Calculated properties

Task: estimate the r2SCAN result for a V_O carrying 2 extra H atoms near the HfO2/GaN(0001) heterointerface (a-HfO2/GaN(0001) Ga-face, interface 1, 0.8 Å into the a-HfO2) (remark: one site in one model; includes a wider rearrangement of the stack; not checked against measurements).
Answer: −ΔE for the capture of 2 free H atoms, with q = 0 before and after capture 4.99 eV and energy gained on binding 2 isolated hydrogen atoms, Fermi level at the CBM of GaN 4.99 eV

Task: estimate the HSE06 result for a V_O carrying 2 extra H atoms near the Al2O3/GaN(0001) heterointerface (a-Al2O3/GaN(0001) Ga-face, interface 1, 2.7 Å into the a-Al2O3) (remark: one site in one model; includes a wider rearrangement of the stack; a lower structure may be missing; not checked against measurements).
Answer: −ΔE for the capture of 2 free H atoms, with q = +2 before and after capture 3.25 eV, binding energy vs. 2 free H atoms (bound if > 0), Fermi energy at the centre of the GaN gap 3.25 eV and energy gained on binding 2 isolated hydrogen atoms, Fermi level at the CBM of GaN 5.03 eV

Task: estimate the r2SCAN result for an As vacancy with added 2 H near the interface of Al2O3 on cation-terminated In0.5Ga0.5As(001) (2.0 Å into the In0.5Ga0.5As from interface 1, the upper cation-terminated (001) face of In0.5Ga0.5As against Al2O3) (remark: one site in one model; the passivant doesn't stay bonded at the defect; includes a wider rearrangement of the stack; its depth differs with its charge; not checked against measurements).
Answer: −ΔE for the capture of 2 free H atoms, with q = +3 before and after capture 5.55 eV and −ΔE for the capture of 2 free H atoms, with q = +2 before and after capture 5.32 eV

Q: What does HISS give for complex of one oxygen vacancy and 2 hydrogen atoms near the m-HfO2(001)/a-SiO2 interface (6.2 Å deep in a-SiO2, measured from interface 1) (remark: one site in one model; includes a wider rearrangement of the stack; the passivant doesn't stay bonded at the defect; an unsure charge correction; not checked against measurements)?
A: The binding energy (positive if bound) relative to 2 free H atoms (Fermi level at the VBM of monoclinic HfO2) is 11.22 eV and the binding energy (positive if bound) relative to 2 free H atoms (Fermi level at mid-gap of monoclinic HfO2) is 4.70 eV.

Q: What does r2SCAN give for an O vacancy with added 2 H near the interface of SiO2 on 4H-SiC(11-20) (0.6 Å into the amorphous SiO2 from interface 1) (remark: one site in one model; a nearby site is lower; a lower state of another sort isn't counted; not checked against measurements)?
A: The −ΔE for the capture of 2 free H atoms, with q = +2 before and after capture is 6.41 eV.